GGA-PBEsol run on ordered SnS1.5Te0.5 (C2) (remark: doubtful) finished: direction-averaged hole mass m_h (harmonic mean) = 0.478 m_e